Simulation summary

r2SCAN+rVV10 predicts that KFe2TcS4 (Cm) has a formation energy per atom of -0.68 eV/atom.
r2SCAN gives CaRu2Ge2 (P4/nmm) a formation energy per atom of -0.50 eV/atom.
r2SCAN predicts that NaMnP (P4/nmm) has a formation energy per atom of -0.62 eV/atom.
r2SCAN gives La2Cu2O5 (P4_2/m) a transport spin polarization for the optimal current direction of 0.0 %, a maximal altermagnetic spin-splitting energy of 0.00 eV, an average AM spin splitting of 0.000 eV and an energy of the lowest non-altermagnetic order relative to the lowest altermagnetic order of -19.3 meV per magnetic atom.
r2SCAN gives AlSbO4 (P21212) a density ρ of 5.85 g/cc, a decomposition energy ΔE_d (compound minus competing phases) of 33 meV atom⁻¹ and a cohesive energy (E_coh) of 5.20 eV/atom.
HSE06 predicts that TlBiF4 (Pmc2_1) has a calculated direct gap E_g^dir of 4.98 eV.
r2SCAN+rVV10 gives Li2RuVO6 (R3) an atomic volume of 9.4 Å³/atom.
r2SCAN predicts that FeRhAs (Pnma) has a maximum on-site magnetic moment of 2.82 Bohr magnetons and a spin polarization ratio at the Fermi energy (absolute value) of 0.0 %.
r2SCAN+U gives LiNi3O3F (P4/mmm) a calculated bandgap of 2.29 eV.
r2SCAN predicts that USc2Zr2Pt5 (Cmcm) has a calculated bandgap of 0.00 eV.
r2SCAN predicts that NaVTeO6 (Imma) has a formation energy per atom of -1.75 eV/atom.
PBE+U predicts that TlNiF6 (P-1) has a calculated bandgap of 0.93 eV.